Q: What does TM give for Al1 Mn1 Nb1 in P6$_3$/mmc (lattice fixed to that of TiNbAl)?
A: The degree of spin polarisation around E$_F$ is -2.61 % and the largest local magnetic moment (spin contribution) is 3.121 μB.

Q: What does BEEF-vdW give for Co1 Ge1 Ti1 in P$\bar{6}$2m?
A: The degree of spin polarisation around E$_F$ is 16.25 % and the largest local magnetic moment (spin contribution) is 0.380 μB.

Q: What does DFT (PBEsol) give for Er3InO in Pm-3m?
A: The degree of spin polarisation around E$_F$ is -93.20 % and the largest local magnetic moment (spin contribution) is 2.417 μB.

Task: estimate the r2SCAN meta-GGA result for F2 Fe2 O1 Pb2 S2 in I4/mmm (pressure: 6 GPa) (remark: doubtful: two programs disagree under PBEsol).
Answer: degree of spin polarisation around E$_F$ -97.72 % and largest local magnetic moment (spin contribution) 3.387 μB

Q: What does DFT (PBEsol) give for Cd1 Co3 Ge2 in P6/mmm (remark: doubtful)?
A: The degree of spin polarisation around E$_F$ is -51.12 %.

Task: estimate the DFT (PBEsol) result for Hf3VC2N2 in P4mm (remark: doubtful: two programs disagree under PBEsol).
Answer: degree of spin polarisation around E$_F$ 21.18 % and largest local magnetic moment (spin contribution) 0.339 μB

Task: estimate the HISS result for Au2 Cr1 O2 in P$\bar{3}$m1 (-0.5% (0001) biaxial strain).
Answer: degree of spin polarisation around E$_F$ 60.95 %, largest local magnetic moment (spin contribution) 2.605 μB, energy difference ΔE with respect to the unstrained lattice 0.625 meV/atom and average of the two in-plane principal stresses (tension taken as positive) -1.540 GPa

Q: What does WC give for CeAu2Al in Fm-3m?
A: The degree of spin polarisation around E$_F$ is 33.15 % and the largest local magnetic moment (spin contribution) is 0.361 μB.

Q: What does DFT-LDA give for Nb1 S8 Ta2 V1 in Pmm2 (remark: doubtful)?
A: The degree of spin polarisation around E$_F$ is -2.03 %.

Task: estimate the DFT (PBEsol) result for Au1 Ba2 Cu1 O4 in P4/mmm.
Answer: degree of spin polarisation around E$_F$ -27.73 %, VRH shear modulus G 31.64 GPa, Hill-averaged Young's modulus 83.29 GPa, c$_{11}$ 152.5 GPa, c$_{12}$ 51.83 GPa and c$_{13}$ 45.44 GPa

Task: estimate the r2SCAN meta-GGA result for L12-ordered Pt$_3$Ni (shear strain of +2.25% between the [110] and [001] directions) (remark: doubtful).
Answer: degree of spin polarisation around E$_F$ -30.91 %

Q: What does HSE06 hybrid DFT give for Ni7Ag in Fm-3m?
A: The degree of spin polarisation around E$_F$ is 21.24 % and the largest local magnetic moment (spin contribution) is 1.202 μB.

Q: What does WC give for MnAl (manganese aluminum) in P4/mmm (pressure: 15 GPa)?
A: The degree of spin polarisation around E$_F$ is -83.00 % and the largest local magnetic moment (spin contribution) is 1.729 μB.
In experiments on MnAl (τ, P4/mmm) at ambient pressure, the ordered moment is 1.94 μB (for Mn).

Task: estimate the DFT (PBEsol) result for Eu1 La1 Po2 in P4/mmm.
Answer: degree of spin polarisation around E$_F$ 49.80 %, highest zone-center phonon frequency of the computed cell 132.4 cm-1 and largest local magnetic moment (spin contribution) 6.885 μB

Q: What does optB86b-vdW give for Co$_2$Si (dicobalt silicide) in Fm$\bar{3}$m (remark: doubtful)?
A: The degree of spin polarisation around E$_F$ is -13.95 % and the largest local magnetic moment (spin contribution) is 0.158 μB.

Q: What does HSE06 hybrid DFT give for Fe1 Ga1 Si1 in F$\bar{4}$3m (lattice fixed to that of FeGaGe)?
A: The degree of spin polarisation around E$_F$ is -18.12 % and the largest local magnetic moment (spin contribution) is 2.224 μB.

Task: estimate the TM result for Cr1 Na2 Se4 Ti1 in P2/m.
Answer: degree of spin polarisation around E$_F$ 97.62 % and largest local magnetic moment (spin contribution) 3.109 μB

Q: What does HSE06 hybrid DFT give for Co6 Ga1 Sn4 Zn1 in P6/mmm (lattice fixed to that of Co$_6$ZnGaGe$_4$)?
A: The degree of spin polarisation around E$_F$ is -27.26 %.

Q: What does MS-PBEl give for Fe1 Sb1 V1 in P6$_3$/mmc (+1.5% uniaxial deformation along [1$\bar{1}$00]) (remark: doubtful)?
A: The degree of spin polarisation around E$_F$ is 20.38 % and the largest local magnetic moment (spin contribution) is 1.108 μB.

Task: estimate the BEEF-vdW result for Ca2 Hf1 N4 V1 in P2/m (lattice fixed to that of Ca$_2$HfTaN$_4$).
Answer: degree of spin polarisation around E$_F$ 86.97 % and largest local magnetic moment (spin contribution) 0.964 μB

Task: estimate the DFT (PBEsol) result for Au1 Pr1 Si1 in P6$_3$mc.
Answer: degree of spin polarisation around E$_F$ 94.44 % and largest local magnetic moment (spin contribution) 1.937 μB

Task: estimate the HSE12 result for C5 Hf3 N1 V3 in P4/mmm (remark: doubtful).
Answer: degree of spin polarisation around E$_F$ 41.94 %

Task: estimate the r2SCAN meta-GGA result for Ge2 Nb1 Ti1 Y2 in P$\bar{4}$m2 (lattice fixed to that of Sc$_2$TiNbGe$_2$).
Answer: degree of spin polarisation around E$_F$ 28.98 %, largest local magnetic moment (spin contribution) 0.172 μB, ħω_p (directional average) 2.936 eV, ab-plane unscreened plasma frequency 3.308 eV, Drude plasma energy ħω_p along the c axis 1.992 eV and (ρλ)_avg over directions 19.95 10⁻¹⁶ Ω m²

Task: estimate the mBEEF result for TiMo2CN2 in P3m1.
Answer: degree of spin polarisation around E$_F$ -49.31 % and largest local magnetic moment (spin contribution) 0.327 μB

Q: What does MS-B86bl give for Co5 Ti4 W1 in P4/mmm (remark: doubtful)?
A: The degree of spin polarisation around E$_F$ is 40.24 %.

Q: What does DFT-LDA give for Mn1 Pd7 in Fm$\bar{3}$m (remark: not the ground state; doubtful)?
A: The degree of spin polarisation around E$_F$ is -5.78 %.

Task: estimate the r2SCAN meta-GGA result for Mn7 Pd1 in Fm$\bar{3}$m (-1% (001) biaxial strain).
Answer: degree of spin polarisation around E$_F$ -60.15 % and largest local magnetic moment (spin contribution) 3.851 μB

Q: What does r2SCAN meta-GGA give for Cl6 Mg1 V1 in R$\bar{3}$ (lattice fixed to that of MgCrCl$_6$)?
A: The degree of spin polarisation around E$_F$ is 100 % and the largest local magnetic moment (spin contribution) is 1.139 μB.

Q: What does HSE06 hybrid DFT give for Ni1 O6 Ru1 Sr1 in P312?
A: The degree of spin polarisation around E$_F$ is 100 % and the largest local magnetic moment (spin contribution) is 1.265 μB.

Task: estimate the DFT (PBEsol) result for Eu2Au4ZnGaIn2 in C222.
Answer: degree of spin polarisation around E$_F$ 63.41 % and largest local magnetic moment (spin contribution) 6.766 μB

Q: What does HISS give for Au1 Bi3 Fe1 in P2$_1$/m?
A: The degree of spin polarisation around E$_F$ is 5.93 % and the largest local magnetic moment (spin contribution) is 2.986 μB.

Task: estimate the r2SCAN+rVV10 result for CaCo2O6 in P-31m (+1.5% uniaxial strain along [11-20]).
Answer: degree of spin polarisation around E$_F$ -100 % and largest local magnetic moment (spin contribution) 1.097 μB